Compound	Symmetry	Functional	Remark	Formation energy [eV per atom]
Ga1 N1 Y3	Pm-3m	rev-vdW-DF2	-	-1.11
O3 Sb1 Sr1	R-3	SevenNet-l3i5 (machine-learned potential)	-	-2.03
Ac1 Na2 Sc1 Se4	P2/m	SevenNet-0 (machine-learned potential)	-	-1.63
Cu2P	Fm-3m	PBEsol	-	-0.12
Ba2Zn2SiIn	P-6m2	LAK	doubtful: it includes the strain energy of another functional's geometry	-0.36
Au1 La1 Pd1 Pt1	Pmmm	vdW-DF3-opt1	-	-0.76
Cu3 Sn1 Te4	I-42m	r2SCAN	-	-0.18
Ba1 In1 Li1 Pd1	R3m	r2SCAN	-	-0.50
InAl4PAs4	R3m	PET-OMat-S+D3(BJ) (machine-learned potential)	-	-0.37
V2H	I41/amd	PET-MAD-S 1.6 (machine-learned potential)	-	-0.16
Na3 O6 Sc1 Y2	C2/m	WC	doubtful: it includes the strain energy of another functional's geometry	-2.88
Ag1 Hg1 Li1 Se4 Si1	I-4	SevenNet-l3i5 (machine-learned potential)	-	-0.50